Computed values

Compound, Space group, System, Method, Result
Y5Sb3, P63/mcm, "(0001) surface, ending in half a plane of Y over Y3Sb3", r2SCAN+rVV10, outer atoms move out from slab middle (Y) -0.03 Å
cubic titanium carbide, -, "(111)-oriented surface, terminated by half a layer of C over Ti", DFT (r2SCAN), outer atoms move out from slab middle (C) -0.23 Å
Ba2Yb(BO3)2Cl, No. 11, "(001)-oriented surface, terminated by Ba over Cl", DFT (r2SCAN), outer atoms move out from slab middle (Ba) -0.16 Å
CaFe2Si2, I4/mmm, "(001) surface, ending in half a plane of Ca over Si", DFT (r2SCAN), outer atoms move out from slab middle (Ca) -0.15 Å
BiTa3O9, No. 11, "(001)-oriented surface, terminated by 2 O over Bi", DFT (r2SCAN), outer atoms move out from slab middle (O) 0.13 Å
Cr2IrB2, Pnnm, "(100) surface, ending in Cr over IrB2", DFT (r2SCAN), outer atoms move out from slab middle (Cr) -0.06 Å
MoS2, P63/mmc, "(0001) surface, ending in S over Mo", r2SCAN+rVV10, outer atoms move out from slab middle (S) 0.00 Å
Fe5Al6, No. 71, "(001)-oriented surface, terminated by Fe over 2 Al", DFT (r2SCAN), outer atoms move out from slab middle (Fe) -0.01 Å
YbPb, P4/mmm, "(100) surface, ending in half a plane of Pb over Yb", DFT (r2SCAN), outer atoms move out from slab middle (Pb) -0.38 Å
Ta5GeB2, No. 140, "(001)-oriented surface, terminated by half a layer of Ge over 2 Ta", DFT (r2SCAN), outer atoms move out from slab middle (Ge) -0.06 Å
Rh2B, No. 62, "(001)-oriented surface, terminated by Rh over RhB", DFT (r2SCAN), outer atoms move out from slab middle (Rh) -0.01 Å
Ga2Se5, No. 12, "(10-1)-oriented surface, terminated by half a layer of Se over Se and Se", r2SCAN+rVV10, outer atoms move out from slab middle (Se) -0.43 Å
Zr2Ni2Sn, No. 127, "(201)-oriented surface, terminated by Ni over Zr", DFT (r2SCAN), outer atoms move out from slab middle (Ni) -0.21 Å
hexagonal lanthanum hydroxide, -, "(10-11)-oriented surface, terminated by half a layer of H over O, half a layer of H and O", DFT (r2SCAN), outer atoms move out from slab middle (H) 0.29 Å
C12H16CaK2N12O16, No. 12, "(11-1)-oriented surface, terminated by H over O", r2SCAN+rVV10, outer atoms move out from slab middle (H) -0.04 Å
BaHfSi3O9, No. 188, "(0001)-oriented surface, terminated by half a layer of BaHf over 3 O", DFT (r2SCAN), outer atoms move out from slab middle (Ba) 0.00 Å; outer atoms move out from slab middle (Hf) -0.47 Å
Mg13Co, C2/m, "(110) surface, ending in Mg over Mg, Mg and 2 Mg", DFT (r2SCAN), outer atoms move out from slab middle (Mg) 0.14 Å
barium orthovanadate (Ba3V2O8), No. 166, "(0001)-oriented surface, terminated by Ba over 3 O", DFT (r2SCAN), outer atoms move out from slab middle (Ba) -0.15 Å
EuAl2Ge2, No. 164, "(0001)-oriented surface, terminated by half a layer of Eu over Ge", DFT (r2SCAN), outer atoms move out from slab middle (Eu) -0.26 Å
rhodonite (CaMn4Si5O15), -, "(1-11)-oriented surface, terminated by O over Mn (out of MnSiO2), O (out of MnO), Mn (out of MnO), SiO2 (out of MnSiO2), O and O", r2SCAN+U, outer atoms move out from slab middle (O) -0.12 Å
B2 AuZn, No. 221, "(111)-oriented surface, terminated by half a layer of Au over Zn", DFT (r2SCAN), outer atoms move out from slab middle (Au) -0.45 Å
Mn(H2PO4)2·2H2O, P21/c, "(11-1) surface, ending in H over half a plane of O, O, H, P, H, H2O, O, half a plane of O, H, H, O, O and O", r2SCAN+U+rVV10, outer atoms move out from slab middle (H) 0.26 Å
lead selenide (PbSe), No. 63, "(111)-oriented surface, terminated by PbSe over PbSe", r2SCAN+rVV10, outer atoms move out from slab middle (Se) -0.01 Å; outer atoms move out from slab middle (Pb) -0.15 Å
CrGeSbO6, P42nm, "(110) surface, ending in 3 O over Cr2Ge2Sb2O6", r2SCAN+U, outer atoms move out from slab middle (O) 0.02 Å
Ca4Ir, I41/amd, "(001) surface, ending in 2 Ca over Ir", DFT (r2SCAN), outer atoms move out from slab middle (Ca) -0.08 Å
Mn4Al11, No. 2, "(010)-oriented surface, terminated by half a layer of Al over Al and Mn", DFT (r2SCAN), outer atoms move out from slab middle (Al) -0.14 Å
Sc4PdPt2, No. 166, "(10-11)-oriented surface, terminated by Sc over Pt, Sc and Pd", DFT (r2SCAN), outer atoms move out from slab middle (Sc) -0.07 Å
BaSrAuO3, No. 12, "(001)-oriented surface, terminated by Ba over O", DFT (r2SCAN), outer atoms move out from slab middle (Ba) -0.17 Å
SrNi2(PO4)2, No. 2, "(001)-oriented surface, terminated by Sr over 2 O", r2SCAN+U, outer atoms move out from slab middle (Sr) -0.33 Å
Ba3InSe4Cl, No. 140, "(110)-oriented surface, terminated by half a layer of Ba2Cl2 over 2 Se", r2SCAN+rVV10, outer atoms move out from slab middle (Cl) 0.97 Å; outer atoms move out from slab middle (Ba) -0.47 Å
BiNiTeO6, No. 163, "(0001)-oriented surface, terminated by half a layer of Bi over 3 O", DFT (r2SCAN), outer atoms move out from slab middle (Bi) -0.34 Å
cobalt sulfarsenide (CoAsS), No. 31, "(110)-oriented surface, terminated by AsS over 2 Co", DFT (r2SCAN), outer atoms move out from slab middle (S) -0.16 Å; outer atoms move out from slab middle (As) -0.07 Å